DFT results

trigonal Hf3VAl2C2 (space group No. 156) was studied in DFT (PBEsol), where its E_form equals -0.63 eV/atom.
Within MS-PBEl, orthorhombic Cu3TaS2Te2 (space group No. 35) (remark: doubtful: it includes the strain energy of another functional's geometry) is found to have an E_form of -0.40 eV/atom.